Simulation summary

When gaseous IrCp(CO)(PF3) (name: carbonyl(cyclopentadienyl)(trifluorophosphine)iridium) is calculated with ωB97M-V//ωB97X-D3(BJ), the proportion of C 2p character in the extra electron's orbital in the optimised anion structure is 33 %, the proportion of Ir 5d character in the extra electron's orbital in the optimised anion structure is 30 %, the proportion of P 3s character in the extra electron's orbital in the optimised anion structure is 10 %, the proportion of O 2p character in the extra electron's orbital in the optimised anion structure is 5 %, the proportion of P 3p character in the extra electron's orbital in the optimised anion structure is 4 % and the contribution from outside the free atoms' occupied shells to the extra electron's orbital in the optimised anion is 8 %.
When a cluster of 4 gold atoms on a bare (10-10)-oriented wurtzite ZnO substrate (lowest-energy structure found, unreacted with the surface) is calculated with r2SCAN+rVV10 (remark: this method missed its lab check; a larger cell may hold a lower, longer shape), the average adatom–adatom binding energy per atom of the cluster, isolated-adatom reference (positive = attractive) is 1.03 eV, the E_(N−1) + E1 − EN (adsorbed clusters and isolated adatom) is 1.83 eV, the formation energy per atom with respect to bulk metal is 1.02 eV, the E_bind per atom, free-atom reference (positive = stable) is 2.79 eV and the fragmentation energy, N → 2 + 2 atoms, both fragments adsorbed is 0.58 eV.
We ran PBEsol with a finer k-mesh on r2SCAN+rVV10 geometries on a P4mm PbTiO3(001) slab between two RuO2-terminated SrRuO3(001) electrodes held at the same potential (17-cation-layer film, PbO termination, SrRuO3 (cubic perovskite) strained to the film lattice, abrupt monodomain model) (remark: the same calculation in HSE06 missed its lab check; a band edge is near the Fermi level in r2SCAN+rVV10, so carriers may spill into the film) and found that its electron barrier height for polarization directed away from the interface is 1.03 eV, its EC − EF at the interface that the polarisation points towards is -0.09 eV, its hole injection barrier at the electrode from which the polarization points away is 0.61 eV and its hole Schottky barrier height with polarization pointing toward the interface is 1.73 eV.
When the gas-phase dissociative electron attachment e⁻ + InMe(iBu) → In(iBu) + CH3⁻ is calculated with r2SCAN-D4//ωB97X-D3(BJ) (remark: not checked against measurements), the minimum energy thermochemically required for the reaction at 0 K is 1.25 eV.